Task: estimate the GLLB-SC result for BaSrZrTiO6 (F-43m) (biaxial ε∥ = +2%, (001) plane).
Answer: theoretical Eg^dir 4.566 eV

Q: What does r2SCAN give for SnCdS2 (P4/mmm)?
A: The volume is 22.3 Å3/atom.

Task: estimate the PBE result for Pb6W2O10Br3Cl (Amm2) ([001] axis strained uniaxially by +2%).
Answer: reciprocal of the direction-averaged inverse hole effective mass 0.962 m_0, E(ε) − E(0) 0.502 meV/atom and stress along the uniaxial loading direction (positive for tension) 0.510 GPa

Task: estimate the MACE-MPA-0 (machine-learned potential) result for NiHgF3 (Pm-3m).
Answer: softest optical mode frequency at q = 0 (negative if unstable) 49.11 1/cm

Task: estimate the r2SCAN result for cubic perovskite CsCdF3 ([001] axis strained uniaxially by +3.6%).
Answer: E(ε) − E(0) 5.783 meV/atom and stress along the uniaxial loading direction (positive for tension) 2.974 GPa

Task: estimate the PBE result for Ti6GaPb (P-6m2) (+2% uniaxial strain along [11-20]).
Answer: cell length c 4.727 Å, density 6.628 g/cc, mean nearest-neighbour (NN) spacing 2.868 Å, distance from lead to the closest atom in its first coordination shell 2.900 Å, distance from Pb to its farthest first-shell neighbor 2.987 Å and mean lateral strain ε_lat -0.782 %

Q: What does PBEsol give for TiCoCuAl (P4mm) (-0.8% biaxial strain in the (001) plane)?
A: The near-Fermi-level density of states (DOS, window half-width ≈ 0.2 eV) is 0.693 states/eV per atom, the mean carrier speed at the Fermi energy is 3.002 10⁵ m/s, the E(ε) − E(0) is 1.397 meV/atom and the average in-plane stress (σxx + σyy)/2 (tensile > 0) is -1.718 GPa.

Q: What does r2SCAN give for CaVBO4 (Ccc2)?
A: The magnetization M is 0.29 μB/atom.